First-principles data

crystal, space group, method, remark, ΔE_mix vs. C2/m YSc3N4 and C2/m YAl3N4 [meV atom⁻¹]
YScAl2N4, P1, DFT (PBE), doubtful: it includes the strain energy of another functional's geometry, 56.42